First-principles data

| Crystal | Symmetry | Case | Method | Remark | Result | measured |
|---|---|---|---|---|---|---|
| Cs2Li4ReO6 | P-3m1 | - | DFT-PBEsol | - | density of states within about 0.4 eV of the Fermi energy 0.343 states/eV per atom; spin polarization ratio near the Fermi energy 56.26 %; Hill-averaged shear modulus G_H 34.53 GPa; Hill-averaged Young's modulus 87.00 GPa; single-crystal elastic constant C11 123.6 GPa; single-crystal elastic constant C12 40.88 GPa | - |
| phosphorus oxybromide (POBr3) | Pmn2_1, No. 31 | on the lattice of POCl3 | MVS | doubtful | electron effective mass 2.42 m0 | - |
| thallium manganese fluoride (TlMnF3) | Pm-3m, No. 221 | -1% uniaxial strain along [001] | MACE-MPA-0 (machine-learned potential) | - | cell volume per atom 16.1 A^3/atom | - |
| tricalcium silicate (Ca3SiO5) | I4/mcm, No. 140 | - | rigid-ion Morse (force field) | - | single-crystal elastic constant C44 66.70 GPa; isotropic Poisson ratio (VRH) 0.263; longitudinal sound speed in the polycrystalline material 7.055 km/s; transverse wave speed c_T in a polycrystalline solid 3.999 km/s; θ_D from the mean sound velocity 573.0 K | - |
| Ta5VPt2 | P-4m2, No. 115 | - | MACE-MPA-0 (machine-learned potential) | - | Hill-averaged shear modulus G_H 107.5 GPa; Hill-averaged Young's modulus 285.9 GPa; single-crystal elastic constant C11 459.1 GPa; single-crystal elastic constant C12 182.6 GPa; single-crystal elastic constant C13 191.2 GPa; single-crystal elastic constant C33 472.1 GPa | - |
| H5AsCl2 | Imm2, No. 44 | - | vdW-DF2 | - | cell volume per atom 20.2 A^3/atom | - |
| ordered HfCuGe0.5Si0.5As | P-4m2, No. 115 | - | r2SCAN+SOC | - | density of states within about 0.2 eV of the Fermi energy 0.154 states/eV per atom | - |
| RuNi3Cu2 | P3m1, No. 156 | - | DFT-r2SCAN | - | density of states within about 0.2 eV of the Fermi energy 0.985 states/eV per atom; spin polarization ratio near the Fermi energy -37.50 %; maximum spin magnetic moment on a single atom 0.772 μB | - |
| B1 yttrium nitride | - | -1.5% biaxial strain in the (111) plane, other dimensions held | RS-DDH | - | calculated band gap 0.77 eV | unstrained YN (Fm-3m): band gap = 1.5 eV |
| CePt2Zn3 | P6/mmm, No. 191 | -1% biaxial strain in the (0001) plane | DFT-PBEsol | - | cell volume per atom 16.9 A^3/atom | - |
| Bi2AsSeCl | I-4m2 | at 1 GPa | DFT-r2SCAN | doubtful: the average over energy may be far from the value at the Fermi level itself, and can even change the other way | density of states within about 0.2 eV of the Fermi energy 0.060 states/eV per atom | - |
| CdTi2Mo | P4/mmm, No. 123 | - | DFT-PBEsol | - | E_f -0.14 eV/atom | - |